{"compound": "hexagonal RbY2TlSe4", "space_group": "P-6m2", "system": "+2% biaxial (11-20) strain at constant perpendicular cell length", "method": "SG4", "hole effective mass (harmonic mean over directions) [mₑ]": 0.596, "strain energy [meV atom⁻¹]": 6.428, "average in-plane stress (tensile positive) [GPa]": 1.774}
{"compound": "CuC2N3", "space_group": "Pnma", "method": "r²SCAN", "remark": "doubtful", "hole effective mass (harmonic mean over directions) [mₑ]": 2.504}
{"compound": "orthorhombic Sr2Ca2SiGe", "space_group": "Imma", "system": "under biaxial strain of +3% in the (001) plane", "method": "GGA-PBEsol", "hole effective mass (harmonic mean over directions) [mₑ]": 0.388, "strain energy [meV atom⁻¹]": 7.344, "average in-plane stress (tensile positive) [GPa]": 1.243}
{"compound": "trigonal Na2PbMnP2O8", "space_group": "P-3m1", "method": "r²SCAN", "remark": "doubtful", "hole effective mass (harmonic mean over directions) [mₑ]": 2.990}
{"compound": "monoclinic C18H8N4S2", "space_group": "C2/m", "method": "r2SCAN+D3(BJ)", "remark": "doubtful", "hole effective mass (harmonic mean over directions) [mₑ]": 2.266}
{"compound": "monoclinic WAlO4", "space_group": "C2/m", "system": "+3% biaxial (100) strain at constant perpendicular cell length", "method": "r2SCAN-L", "remark": "doubtful", "hole effective mass (harmonic mean over directions) [mₑ]": 6.101}
{"compound": "monoclinic BeAs2", "space_group": "C2/c", "method": "GGA-PBEsol", "remark": "doubtful: the gap is so narrow that the bands may be inverted", "hole effective mass (harmonic mean over directions) [mₑ]": 0.151}
{"compound": "monoclinic Cd3Mg3SSe5", "space_group": "Cm", "method": "GGA-PBEsol", "hole effective mass (harmonic mean over directions) [mₑ]": 0.416}
{"compound": "bromoform (CHBr3)", "space_group": "P63", "method": "r2SCAN+D3(BJ)", "remark": "doubtful", "hole effective mass (harmonic mean over directions) [mₑ]": 4.313}
{"compound": "tetragonal Na2TlAsO4", "space_group": "I-42m", "system": "fixed Na2TlPO4 cell", "method": "BLYP", "hole effective mass (harmonic mean over directions) [mₑ]": 1.145}
{"compound": "orthorhombic Hf2SnSiO8", "space_group": "Imm2", "method": "GGA-PBEsol", "hole effective mass (harmonic mean over directions) [mₑ]": 1.701}
{"compound": "cubic C4H6AuF6N2P", "space_group": "Pa-3", "method": "rVV10", "remark": "doubtful", "hole effective mass (harmonic mean over directions) [mₑ]": 4.517}
{"compound": "rhombohedral MgAlGaHfO6", "space_group": "R3", "method": "EV93", "remark": "doubtful", "hole effective mass (harmonic mean over directions) [mₑ]": 2.804}
{"compound": "orthorhombic Ag2O3", "space_group": "Fdd2", "system": "under biaxial strain of -2% in the (100) plane", "method": "r²SCAN", "remark": "doubtful", "hole effective mass (harmonic mean over directions) [mₑ]": 2.835}
{"compound": "hieratite (K2SiF6)", "method": "GGA-PBEsol", "remark": "doubtful", "hole effective mass (harmonic mean over directions) [mₑ]": 5.448}
{"compound": "hexagonal KO", "space_group": "P63/mmc", "method": "GGA-PBEsol", "remark": "doubtful", "hole effective mass (harmonic mean over directions) [mₑ]": 2.453}
{"compound": "monoclinic Au2HfSe3", "space_group": "C2/m", "method": "r²SCAN", "remark": "doubtful", "hole effective mass (harmonic mean over directions) [mₑ]": 0.519}
{"compound": "tetragonal PbGe2SeTe2", "space_group": "I4/mmm", "method": "SOGGA11", "remark": "doubtful", "hole effective mass (harmonic mean over directions) [mₑ]": 0.196}
{"compound": "SiH3Cl", "space_group": "Cmc21", "method": "revTPSS", "remark": "doubtful", "hole effective mass (harmonic mean over directions) [mₑ]": 1.894}
{"compound": "monoclinic C3H5AuClN", "space_group": "P21/m", "method": "optB88-vdW", "hole effective mass (harmonic mean over directions) [mₑ]": 3.977}
{"compound": "Zn4O3S", "space_group": "I-42m", "system": "+1.6% uniaxial strain along [110], other dimensions held", "method": "optB88-vdW", "hole effective mass (harmonic mean over directions) [mₑ]": 0.412}
{"compound": "kesterite Cu2ZnGeS4", "space_group": "I-4", "method": "TASK", "hole effective mass (harmonic mean over directions) [mₑ]": 0.740}
{"compound": "Ge2Bi2Te5", "system": "2D slab", "method": "GGA-PBEsol", "hole effective mass (harmonic mean over directions) [mₑ]": 0.507}
{"compound": "trigonal InAlP2", "space_group": "P3m1", "system": "fixed InAlAs2 cell", "method": "r²SCAN", "hole effective mass (harmonic mean over directions) [mₑ]": 0.277}
{"compound": "triclinic Ca8Sn3GeP8", "space_group": "P1", "method": "GGA-PBEsol", "hole effective mass (harmonic mean over directions) [mₑ]": 0.781}
{"compound": "orthorhombic Zn2CdSe3", "space_group": "Cmc21", "system": "fixed Zn2CdS3 cell", "method": "r²SCAN", "hole effective mass (harmonic mean over directions) [mₑ]": 0.341}
{"compound": "LaAuO2", "space_group": "Pnnm", "system": "+1.5% biaxial strain in the (010) plane", "method": "mBJ", "remark": "doubtful", "hole effective mass (harmonic mean over directions) [mₑ]": 1.321}
{"compound": "trigonal SiC", "space_group": "P3m1", "method": "MVS", "hole effective mass (harmonic mean over directions) [mₑ]": 0.553, "median energy of optical excitations [eV]": 8.403, "expt.": "SiC (4H, P63mc): hole mass = 1 m_e (density-of-states)"}
{"compound": "Mg2CuAlS4", "space_group": "I-42m", "method": "GGA-PBEsol", "hole effective mass (harmonic mean over directions) [mₑ]": 1.133, "modulus of rigidity (Hill average) [GPa]": 23.65, "Young's modulus (Voigt–Reuss–Hill average) [GPa]": 63.90, "C11 [GPa]": 88.51, "C12 [GPa]": 62.10}
{"compound": "AsS3F", "space_group": "Pc", "method": "r2SCAN+D3(BJ)", "hole effective mass (harmonic mean over directions) [mₑ]": 0.552}
{"compound": "monoclinic CaK2I4", "space_group": "C2/m", "system": "fixed CaTl2I4 cell", "method": "r²SCAN", "hole effective mass (harmonic mean over directions) [mₑ]": 1.416, "modulus of rigidity (Hill average) [GPa]": 7.32, "Young's modulus (Voigt–Reuss–Hill average) [GPa]": 18.38, "Poisson's ratio νH in the Hill approximation": 0.255, "polycrystalline P-wave velocity [km s⁻¹]": 2.521}
{"compound": "cubic Tl2SnCl6", "space_group": "Fm-3m", "system": "under biaxial strain of -0.75% in the (001) plane", "method": "GGA-PBEsol", "remark": "doubtful", "hole effective mass (harmonic mean over directions) [mₑ]": 1.388}